Simulation summary

With DFT-PBEsol, we obtain for Ba₂Sc₂Sb₂P(100) surface (I4/mmm) (9.8 Å slab) a calculated band-gap energy of 0.00 eV. With DFT-HSE06, we obtain for LaAg₂Al₂ (Fmmm) a density of states within about 0.4 eV of the Fermi energy of 0.469 states/eV per atom.